DFT results

AuRhTe4 [P2/m]
functional: HSE06
calculated fundamental gap including spin–orbit effects: 0.00 eV

Sb4SeY5 [#71]
functional: r²SCAN+rVV10
calculated fundamental gap including spin–orbit effects: 0.00 eV

Y2NiPt3Al4 [P-4m2]
functional: r2SCAN
calculated fundamental gap including spin–orbit effects: 0.00 eV

Ga2GeHf [#139]
functional: r2SCAN
calculated fundamental gap including spin–orbit effects: 0.00 eV

Au5Ba2Ga4 [#69]
functional: r2SCAN
calculated fundamental gap including spin–orbit effects: 0.00 eV

BiHfO6Sn [#102]
functional: HSE06
calculated fundamental gap including spin–orbit effects: 0.00 eV

AgIn5Sn [#15]
functional: r2SCAN
calculated fundamental gap including spin–orbit effects: 0.00 eV

CNSnZr3 [#164]
functional: r2SCAN
calculated fundamental gap including spin–orbit effects: 0.00 eV

BaEuAu2As2 [P-3m1]
functional: r²SCAN+rVV10
calculated fundamental gap including spin–orbit effects: 0.00 eV

Au4CuIn2Sr [#166]
functional: r2SCAN
calculated fundamental gap including spin–orbit effects: 0.00 eV

CuIrPt2 [#65]
functional: r2SCAN
calculated fundamental gap including spin–orbit effects: 0.00 eV

O5PTe [#62]
functional: HSE06
calculated fundamental gap including spin–orbit effects: 0.00 eV

Am2AtO2 [#12]
functional: r2SCAN
calculated fundamental gap including spin–orbit effects: 0.00 eV

Ag2Au3Sr3 [#63]
functional: r2SCAN
calculated fundamental gap including spin–orbit effects: 0.00 eV

Ba2PtSi [#11]
functional: r2SCAN
calculated fundamental gap including spin–orbit effects: 0.00 eV

Bi2La6SbTe3 [#12]
functional: r²SCAN+rVV10
calculated fundamental gap including spin–orbit effects: 0.00 eV

LaAu9Zn3 [C2/m]
functional: r2SCAN
calculated fundamental gap including spin–orbit effects: 0.00 eV

AsBa5Bi2O [#36]
functional: HSE06
calculated fundamental gap including spin–orbit effects: 0.00 eV

NaSe4Sn2Tl [#10]
functional: r²SCAN+rVV10
calculated fundamental gap including spin–orbit effects: 0.00 eV

Ba6Bi2NSe [#14]
functional: r²SCAN+rVV10
calculated fundamental gap including spin–orbit effects: 0.00 eV

Zr6Pb2O [P4/mnc]
functional: r2SCAN
calculated fundamental gap including spin–orbit effects: 0.00 eV

Se4SnY5 [#87]
functional: r²SCAN+rVV10
calculated fundamental gap including spin–orbit effects: 0.00 eV

InPtSc2 [#123]
functional: r2SCAN
calculated fundamental gap including spin–orbit effects: 0.00 eV

In9La11Pt4 [#65]
functional: r2SCAN
calculated fundamental gap including spin–orbit effects: 0.00 eV